Calculated properties

Formula	Symmetry	Case	Method	Result	experiment
monoclinic ordered Na0.5Li0.5Ag3	C2/m	neutral Na vacancy (V_{Na}), calculated in a cell of 32 atoms	PBEsol	mean density of states in a window of roughly ±0.4 eV centred on E_F 0.265 states/eV per atom	-
B20 NiSi	-	-	PBE	mean density of states in a window of roughly ±0.2 eV centred on E_F 0.330 states/eV per atom	-
rhombohedral Lu3GaO6 (lutetium gallium oxide)	R-3	-	r2SCAN	average volume per atom 13 Å^3/atom	-
Sc2In3AlN6 (scandium indium aluminum nitride)	-	(010) film, around 10 Å in thickness, indices relative to the ordered structure's axes, outermost N exchanged for As	PBEsol	mean NN distance 2.186 Å; distance between the outermost atomic planes 10.90 Å; substituent–host nearest-neighbor distance in the film 2.607 Å	-
hexagonal CdS	-	(11-20) facet, slab thickness = 10.5 Å	HSE06@PBE	theoretical direct band gap 2.549 eV	bulk CdS (greenockite, P63mc): band gap = 2.4 eV
orthorhombic Ni2GaSb (nickel gallium antimonide)	Pmn2_1	(100) facet, slab thickness = 7.3 Å	PBEsol	vacuum work function 4.6 eV	-
ZrSi2-type HfSi2	-	(001) facet, slab thickness = 9.1 Å	PBE	vacuum work function 4.3 eV	HfSi2 (Cmcm): work function = 4.51 eV (298 K)
orthorhombic HfTaMoNb2C5	Imm2	-	PW91	mean density of states in a window of roughly ±0.4 eV centred on E_F 0.383 states/eV per atom	-